Calculated properties

crystal	space group	case	theory	remark	result
PdRuLa2	Amm2	-	r2SCAN+D3(BJ)	-	density of states within about 0.2 eV of the Fermi level 0.443 states/eV per atom; mean Fermi velocity 4.126 10⁵ m/s
BiInO4	Cmmm	-1.5% (001) biaxial strain	SevenNet-l3i5 (machine-learned potential)	-	energy relative to the unstrained cell 3.875 meV/atom; mean in-plane stress, positive in tension -3.002 GPa
NaCaLaF6	P3	-3% biaxial strain in the (0001) plane, other dimensions held	DFT (r2SCAN)	-	lowest optical phonon at the zone centre (negative if imaginary) 99.30 cm⁻¹; mean electronic relative permittivity 2.408; long-wavelength refractive index (mean over directions) 1.552; birefringence (extraordinary less ordinary index) 0.026
AlAuS2	P2/c	-	DFT (r2SCAN)	without LO-TO splitting	top optical phonon 440 cm⁻¹